{"formula": "Bi2CrAlO6", "sg": "R3", "xc": "TM", "total magnetic moment per atom [μ_B/atom]": 0.30}
{"formula": "TiVNb2O8", "sg": "Immm", "xc": "AM05", "total magnetic moment per atom [μ_B/atom]": 0.21}
{"formula": "L21 MnPd2In", "case": "at 10 GPa", "xc": "rMS-RPBEl", "total magnetic moment per atom [μ_B/atom]": 1.09}
{"formula": "MnCoNiMg", "sg": "F-43m, cubic", "xc": "WC", "total magnetic moment per atom [μ_B/atom]": 1.02}
{"formula": "ZrVBi", "sg": "I4/mmm, tetragonal", "xc": "GGA-PBEsol", "total magnetic moment per atom [μ_B/atom]": 0.17}
{"formula": "Er2CuAu", "sg": "Fm-3m, cubic", "xc": "r2SCAN+SOC", "total magnetic moment per atom [μ_B/atom]": 1.38}
{"formula": "alpha-AuO2F6", "xc": "SCAN+rVV10", "total magnetic moment per atom [μ_B/atom]": 0.11}
{"formula": "WVSe3Te", "sg": "P3m1", "xc": "rVV10", "total magnetic moment per atom [μ_B/atom]": 0.16}
{"formula": "Pt3Ni2In", "sg": "P4/mmm, tetragonal", "xc": "HSE06", "total magnetic moment per atom [μ_B/atom]": 0.54}
{"formula": "Ni3In", "sg": "Pm-3m, cubic", "case": "-1% uniaxial strain along [110]", "xc": "r2SCAN-L", "total magnetic moment per atom [μ_B/atom]": 0.20}
{"formula": "MnNb2O6", "sg": "C2/m, monoclinic", "xc": "LDA", "total magnetic moment per atom [μ_B/atom]": 0.56}
{"formula": "InMnSn", "sg": "P4/nmm", "xc": "HSE06", "total magnetic moment per atom [μ_B/atom]": 1.39}